Q: What does the study of doping limits (r2SCAN, against HSE06's band edges) give for Ti₃CaO₇ (space group Pnma)?
A: The n-type Fermi-level pinning position below the conduction band edge is -0.09 eV and the E_pin(p-type) − E_VBM is 1.83 eV.

Task: estimate the the study of doping limits (r2SCAN+rVV10, against HSE06's band edges) result for In₇As₅Te₃ (space group P3m1).
Answer: n-type Fermi-level pinning position below the conduction band edge -0.28 eV and E_pin(p-type) − E_VBM 0.99 eV

Task: estimate the the study of doping limits (r2SCAN+rVV10, against HSE06's band edges) result for CdSb2 (space group I4122).
Answer: n-type Fermi-level pinning position below the conduction band edge -0.65 eV and E_pin(p-type) − E_VBM 0.30 eV

Q: What does the study of doping limits (r2SCAN+rVV10, against HSE06's band edges) give for CdSb₂O₆ (space group Pnma)?
A: The n-type Fermi-level pinning position below the conduction band edge is -1.08 eV and the E_pin(p-type) − E_VBM is 1.61 eV.

Q: What does the study of doping limits (r2SCAN+rVV10, against HSE06's band edges) give for InZnY₃CaSe₈ (space group R3m)?
A: The n-type Fermi-level pinning position below the conduction band edge is -0.91 eV, the E_pin(p-type) − E_VBM is 1.22 eV and the lower of the two doping limits, each measured into the gap from its band edge is -0.91 eV.

Task: estimate the the study of doping limits (r2SCAN, against HSE06's band edges) result for GeSi₂ (space group Imma).
Answer: n-type Fermi-level pinning position below the conduction band edge -1.05 eV

Q: What does the study of doping limits (r2SCAN, against HSE06's band edges) give for ternary skutterudite Rh₂Ge₃Se₃?
A: The n-type Fermi-level pinning position below the conduction band edge is 0.27 eV and the E_pin(p-type) − E_VBM is -1.00 eV.

Q: What does the study of doping limits (r2SCAN, against HSE06's band edges) give for Zn₂HgO₃ (space group Fdd2)?
A: The n-type Fermi-level pinning position below the conduction band edge is -1.32 eV and the E_pin(p-type) − E_VBM is 0.61 eV.